First-principles data

With B3LYP-D4/C-PCM with no outer waters, we obtain for aqueous [Ga(C6H5O2)(H2O)4]²⁺ (octahedral, singlet, ligand bound by 1 phenolic O and 1 phenolic OH, protonated at coordinated phenolic O; ligand, in any protonation state: catecholate) a bond length from Ga to the ligand's phenolic O of 1.881 Å, a bond length from Ga to the ligand's phenolic OH of 2.073 Å, a shortest Ga–OH2 bond length of 2.001 Å and a longest Ga–O(H2O) bond of 2.028 Å. Calculations on AlH₂(N,N′-dimethylacetamidinate) adsorbed on Al/Ni-terminated NiAl(110) (Me-amd: N,N'-dimethylacetamidinate) with detailed balance with unit sticking on RPBE//rev-vdW-DF2 (remark: the same calculation in rev-vdW-DF2 missed its lab check on binding energies) yield a log10(k_des/s⁻¹) at 200 °C of 4.1, a log10(k_des/s⁻¹) at 300 °C of 6.4 and a log10(k_des/s⁻¹) at 400 °C of 8.0. With LAK ΔSCF on r2SCAN geometries, we obtain for an O atom (neighbours Ga at 1.87 Å (which has 4 O), Zn at 2.09 Å (3 O), In at 2.09 Å (6 O); 3.26 Å from the defect) at an O vacancy (charge 0; the missing O was bonded to 2 Ga and 1 Zn; nearest metals Ga at 2.3 Å, Zn at 2.7 Å, Ga at 3.1 Å, Ga at 3.2 Å and Zn at 3.5 Å) in a-InGaZnO₄ (remark: not checked against measurements; a learned potential made the glass; includes a lasting rearrangement of the glass) an O 1s chemical shift in binding energy, referenced to the average of all O sites in the defect-free film of -0.16 eV. With DD-PBE0 on HSE06 geometries, we obtain for the V_Si-Fᵢ complex in 4H-carborundum (4H, k site of the Si sublattice, charge state -2 with S = 1/2, near-Cs symmetry) a total net spin on carbon atoms of 0.91 electrons, a total net spin on fluorine atoms of 0.04 electrons and a total net spin on silicon atoms of 0.05 electrons. Calculations on the reactant complex of the gas-phase ligand exchange SiH3N(CH3)2 + Al(C2H5)3 → SiH2(CH2CH3)(N(CH3)2) + AlH(C2H5)2 (singlet) with PBE0-D3(BJ)//ωB97X-D3(BJ) (remark: not checked against measurements) yield an enthalpy change from the free reactants at 298 K of -88.9 kJ/mol. Calculations on the reaction Hf* + 4 F* + Zn(C2H5)2(g) → Hf vacancy + HfF3(C2H5)(g) + ZnF(C2H5)(g) at a top Hf atom (originally bonded to 5 F and 1 O) on a-HfO₂ with 6.7 F/nm² (lateral cell area of 1.19 nm²) with ωB97M-V//r2SCAN+rVV10 (remark: r2SCAN+rVV10 missed its lab check on which materials etch; one patch of a glass that a learned potential made; the surface is metastable, as it has a lower form) yield an overall ΔE per removed atom of 5.53 eV. Calculations on the dissociation of RhOI into RhI and O in the gas phase with PBE0-D3(BJ)//ωB97X-D3(BJ) (remark: not checked against measurements) yield a bond dissociation energy (BDE) at 0 K of 3.64 eV. Calculations on wz-GaN with Sc on 33.3% of all cation sites, ordered into alternate cation layers along c (σ = 0, Ga₃₂Sc₁₆N₄₈ supercell) with DFT (PBEsol) (remark: not checked against measurements) yield a piezoelectric coupling coefficient kt^2 of 5.4 %. With ωB97M-V//ωB97X-D3(BJ), we obtain for gaseous MoCl5(NCO) (name: pentachloro(isocyanato)molybdenum) (remark: not checked against measurements) a vertical IE of 10.86 eV. Calculations on a 3-atom Mo cluster on TiN(111), with a full layer of O in the places of the next N, and H on one O in three (unreacted adsorbed state) with r2SCAN+rVV10 (remark: this method missed its lab check; rests on an intact structure that is metastable against reacting with the surface; an idealized termination; the flat form isn't level) yield an energy of the heaped or upright form less the flat-lying form of -0.01 eV. Calculations on NaCl-type GaN with Lu substituting 41.7% of the cations (zero pressure, one Ga₂₈Lu₂₀N₄₈ SQS) with HSE06 on r2SCAN+rVV10 geometries (remark: the same calculation in r2SCAN+rVV10 missed its lab check) yield a total energy relative to the wurtzite structure of 358.3 meV per formula unit. With r2SCAN+rVV10, we obtain for 12.5 cat% Ge-doped t-ZrO₂ (P42/nmc) with dopants filling, one after another, neighboring cation layers normal to the polar-phase a axis (σ = 0, Zr₂₈Ge₄O₆₄ supercell) (remark: this method missed its lab check; the tetragonal cell is distorted, and is tetragonal only on average) an average clamped static dielectric constant of 34.9, a lowest principal low-frequency permittivity at constant strain, electronic plus ionic of 20.4, a middle principal static relative permittivity at fixed strain of 41.7 and a highest principal component of the static clamped-strain permittivity of 42.7. Calculations on the reaction O-H* + HfCl4 → O-HfCl3* + HCl at a full inhibitor layer of trimethoxy(propyl)silane (bound by Si(nPr)(OMe)3 + H* → SiC5H13O2* + CH4O; 2.8 per nm²) on amorphous SiO₂ with 4.1 OH per 100 Å² of surface (1.45 nm² supercell, gas pressure 10 Pa) with transition-state theory on HSE06-D3(BJ)//r2SCAN+rVV10 (remark: not checked against measurements; one patch of a glass that a learned potential made; the separated products may be too high; the slab has a lower form; with estimated vibrations) yield an Arrhenius activation energy for product desorption into the gas phase at 250 °C of 0.51 eV and a log10 of the rate coefficient for desorption of the gaseous product in s⁻¹ at 250 °C of 10.7. With PBEsol + defect scattering theory, we obtain for off-center H on Al's site in Al3Ti (space group I4/mmm) (the 4d Al site, D022 structure) (remark: not checked against measurements) a Δρ0,avg/c in the dilute limit of 16.5 μΩ cm per at.%. Calculations on the reaction N-H* + MoCl5 → N-MoCl4* + HCl at a full inhibitor layer of butylamine (bound by BuNH2 → C4H11N*; 1.7 per nm²), less one molecule per cell, on amorphous Si₃N₄ with 4.3×10¹⁴ cm⁻² NH₂ and 4.3×10¹⁴ cm⁻² NH (1.16 nm² supercell, gas pressure 10 Pa) with transition-state theory on optB88-vdW//r2SCAN+rVV10 (remark: not checked against measurements; an unconfirmed saddle; its edge-sharing tetrahedra may be unusually reactive; one patch of a glass that a learned potential made; the slab has a lower form; with estimated vibrations) yield an Arrhenius activation energy of the surface reaction starting from the adsorbed state at 400 °C of 0.46 eV, a log10[k(400 °C)/s⁻¹] for the adsorbed precursor state reacting of 9.8, a lg(k_rev/s⁻¹), T = 400 °C of 9.9 and a log10 of the reaction probability at 400 °C of 0.0. Calculations on (Zn, Ta)-codoped w-AlN with Zn on 4.17% and Ta on 2.08% of cation sites (cell and ions relaxed to zero stress, one Al₄₅Zn₂TaN₄₈ SQS cell, single ferroelectric domain) with r2SCAN+rVV10 (remark: not checked against measurements) yield a second-order elastic constant C11 of 392 GPa, a second-order elastic constant C12 of 140 GPa, a second-order elastic constant C13 of 110 GPa, a second-order elastic constant C33 of 364 GPa and a second-order elastic constant C44 of 116 GPa.